orthorhombic CaB<sub>4</sub>O<sub>7</sub> (calcium tetraborate) (No. 31), substitutional Si on the B site, Wyck. 4b, frac. coords. 0.12 0.67 0.49 / DD-RSH-CAM / ε(+1/-1) − E<sub>v</sub> 7.47 eV / E<sub>c</sub> − ε(+1/-1) 3.56 eV / ε(-1/-3) − E<sub>v</sub> 8.82 eV / E<sub>c</sub> − ε(-1/-3) 2.22 eV